First-principles data

PET-OMat-S (machine-learned potential) run on NbFeNiGa (I-4m2) finished: lowest optical phonon at the zone centre (negative if imaginary) = 138.9 cm⁻¹
r²SCAN run on tetragonal AgCd2AlS4(100) slab (I-42m, tetragonal), 5.7 Å thick film finished: electron affinity = 4.5 eV
r²SCAN run on In2Ga3Sb5 (F222), Cd substituting for Ga (site 2 of 2), 1 in 9 finished: lattice constant a = 6.319 Å, lattice constant b = 6.318 Å, lattice constant c = 31.69 Å, mean distance from the doped site to its 4 nearest neighbours = 2.786 Å, change in volume per atom = 0.986 %
TM run on orthorhombic FeN2(010) slab (Pnnm, orthorhombic), 6.8 Å thick film finished: density of states within about 0.2 eV of the Fermi level = 0.484 states/eV per atom
GGA-PBEsol run on tetragonal CoPd5As (P4/mmm, tetragonal), neutral As vacancy (V_As), 28-atom cell, chemical potentials of the pure elements finished: formation energy = 3.0 eV
r²SCAN run on trigonal Sc6RuTe2 (P31m, trigonal), P-for-Te substitution (P_Te), substituted fraction x = 1/6 finished: density of states within about 0.4 eV of the Fermi level = 0.840 states/eV per atom
LDA run on tetragonal Ru4Ir4Ni (I4/mmm, tetragonal) (remark: doubtful: it includes the strain energy of another functional's geometry) finished: formation energy = 0.0 eV/atom
GGA-PBEsol run on FeCo5Al4, slab cut parallel to the (110) plane, roughly 8 angstroms thick finished: density of states within about 0.2 eV of the Fermi level = 0.716 states/eV per atom, spin polarisation near the Fermi level = -16.93 %, largest spin moment on one atom = 2.831 μB
GGA-PBEsol run on rhombohedral Pd3AuSn2Sb6 (R-3, rhombohedral), neutral Pd interstitial (Pd_i), 24-atom cell, chemical potentials of the pure elements finished: formation energy = 0.4 eV
HISS+SOC run on monoclinic Ta2SnO6(110) slab (C2/m, monoclinic), 14.1 Å thick film finished: ionization energy = 6.4 eV
GGA-PBEsol run on monoclinic Cs2AuCuSe2(010) slab (C2/m, monoclinic), 10.8 Å thick film finished: calculated smallest direct gap = 0.907 eV
r²SCAN run on orthorhombic FrGaP(100) slab (Immm, orthorhombic), 5.8 Å thick film finished: density of states within about 0.2 eV of the Fermi level = 0.540 states/eV per atom
vdW-DF2 run on LaRuPdSi2 (I-4m2), (100) surface, 8.2 Å film finished: work function = 3.8 eV
optPBE-vdW run on L12 TiAl3 (Pm-3m, cubic), Nb-for-Ti substitution (Nb_Ti), substituted fraction x = 1/8 finished: substitution energy = 0.5 eV
optB88-vdW run on cubic Li8Rh4AlGa3 (P-43m, cubic) finished: density of states within about 0.4 eV of the Fermi level = 0.317 states/eV per atom
GGA-PBEsol run on orthorhombic B4PAs2Sb (Pmm2, orthorhombic), Si-for-P substitution (Si_P), substituted fraction x = 1/8 finished: substitution energy = 0.9 eV
r²SCAN+D3(BJ)-ATM run on triclinic Ga2Al2N3As (P1, triclinic), Si-for-As substitution (Si_As) (next to 1 Al and 3 Ga), substituted fraction x = 1/4 (remark: doubtful: it includes the strain energy of another functional's geometry) finished: substitution energy = 0.9 eV
HSE run on cubic BaPdGa(110) slab (P213, cubic), 9.6 Å thick film finished: density of states within about 0.2 eV of the Fermi level = 0.532 states/eV per atom
r²SCAN run on rhombohedral Lu4SnGe3O14 (R-3m, rhombohedral) finished: hole mass (harmonic mean over directions) = 1.543 m_e, median energy of the optical transitions = 10.14 eV, energy of mixing from Lu2Sn2O7 and Lu2Ge2O7 in the Fd-3m structure = 3.236 meV/atom
r²SCAN run on rhombohedral La2NiCuO6 (R-3, rhombohedral) finished: density of states within about 0.2 eV of the Fermi level = 0.289 states/eV per atom
r²SCAN run on HfWSi, slab cut parallel to the (100) plane, thickness ~10 Å, Zr replacing the outermost Hf atoms finished: work function = 3.2 eV
PET-OMAD-S (machine-learned potential) run on In6N2AsPSb2 (Cm) finished: volume = 25 Å³/atom
r²SCAN run on TiIrO4 (I41md), (110) surface, 9.3 Å film finished: mean distance to the nearest neighbour = 1.861 Å, distance between the film's outermost nuclei = 8.993 Å, shortest distance between two atoms = 1.790 Å
GGA-PBEsol run on orthorhombic MnFeCo20Ni2 (Amm2, orthorhombic) (remark: doubtful) finished: formation energy = 0.0 eV/atom